Computed values

1. monoclinic U$_9$N$_8$ (C2/m): r²SCAN (remark: the magnetic order is undecided) maximum on-site magnetic moment 1.56 Bohr magnetons, magnetic polarization J 0.00 T, modulus of the electron spin polarization P(E$_F$) 0.0 %, lowest energy among non-FM spin configurations, referenced to FM -2 meV per magnetic atom
2. monoclinic FeCo$_3$Pt (Cm): r²SCAN maximum on-site magnetic moment 3.08 Bohr magnetons, magnetic polarization J 1.73 T, modulus of the electron spin polarization P(E$_F$) 67 %, lowest energy among non-FM spin configurations, referenced to FM 117 meV per magnetic atom
3. tetragonal K$_2$WCl$_4$ (P4/mmm): r2SCAN+U maximum on-site magnetic moment 2.31 Bohr magnetons, magnetic polarization J 0.00 T, lowest energy among non-FM spin configurations, referenced to FM -147 meV per magnetic atom
4. trigonal LiMnVF$_6$ (P321): r2SCAN+U maximum on-site magnetic moment 4.25 Bohr magnetons, magnetic polarization J 0.34 T, lowest energy among non-FM spin configurations, referenced to FM -5 meV per magnetic atom
5. Cs3FeO(PO4) (Cc): r2SCAN+U maximum on-site magnetic moment 3.25 Bohr magnetons, magnetic polarization J 0.00 T, lowest energy among non-FM spin configurations, referenced to FM -50 meV per magnetic atom
6. beta-MnS (F$\bar{4}$3m): HSE06 maximum on-site magnetic moment 4.30 Bohr magnetons, magnetic polarization J 0.00 T, lowest energy among non-FM spin configurations, referenced to FM -120 meV per magnetic atom; vs observed: ordered moment = 5 μB (β, zinc blende, for Mn)
7. trigonal LiMnRuBr$_6$ (P312): r2SCAN+U+rVV10 maximum on-site magnetic moment 4.53 Bohr magnetons, magnetic polarization J 0.20 T, lowest energy among non-FM spin configurations, referenced to FM 2 meV per magnetic atom
8. monoclinic Na$_3$Ag(PO$_4$)$_2$ (C2/m): r²SCAN maximum on-site magnetic moment 0.72 Bohr magnetons, magnetic polarization J 0.00 T, lowest energy among non-FM spin configurations, referenced to FM -40 meV per magnetic atom
9. rhombohedral CrSbO$_3$ (R$\bar{3}$): r2SCAN+U maximum on-site magnetic moment 2.40 Bohr magnetons, magnetic polarization J 0.00 T, lowest energy among non-FM spin configurations, referenced to FM -46 meV per magnetic atom
10. Cs2RhCl6 (I4/mmm): r2SCAN+rVV10 maximum on-site magnetic moment 0.60 Bohr magnetons, magnetic polarization J 0.05 T, lowest energy among non-FM spin configurations, referenced to FM 4 meV per magnetic atom
11. hexagonal Ta$_3$Co$_3$B$_2$P (P$\bar{6}$): r²SCAN maximum on-site magnetic moment 0.94 Bohr magnetons, magnetic polarization J 0.00 T, modulus of the electron spin polarization P(E$_F$) 0.0 %, lowest energy among non-FM spin configurations, referenced to FM -35 meV per magnetic atom
12. Ba3Fe3O8 (P-3m1): r²SCAN (remark: the magnetic order is undecided) maximum on-site magnetic moment 3.75 Bohr magnetons, magnetic polarization J 0.22 T, modulus of the electron spin polarization P(E$_F$) 100 %, lowest energy among non-FM spin configurations, referenced to FM -176 meV per magnetic atom
13. monoclinic CaVO$_3$ (P2$_1$/c): r2SCAN+U maximum on-site magnetic moment 0.84 Bohr magnetons, magnetic polarization J 0.22 T, lowest energy among non-FM spin configurations, referenced to FM 7.2 meV per magnetic atom
14. V3AlC (Pm-3m): r²SCAN maximum on-site magnetic moment 1.00 Bohr magnetons, magnetic polarization J 0.38 T, modulus of the electron spin polarization P(E$_F$) 57 %, lowest energy among non-FM spin configurations, referenced to FM -22 meV per magnetic atom
15. orthorhombic Ni$_9$O$_{10}$ (Pmmm): r2SCAN+U maximum on-site magnetic moment 1.66 Bohr magnetons, magnetic polarization J 0.00 T, modulus of the electron spin polarization P(E$_F$) 0.0 %, lowest energy among non-FM spin configurations, referenced to FM -48.4 meV per magnetic atom
16. tetragonal Pu$_3$Ru$_2$Tl (P4/mmm): PBE maximum on-site magnetic moment 5.47 Bohr magnetons, magnetic polarization J 0.77 T, modulus of the electron spin polarization P(E$_F$) 58 %, lowest energy among non-FM spin configurations, referenced to FM -6 meV per magnetic atom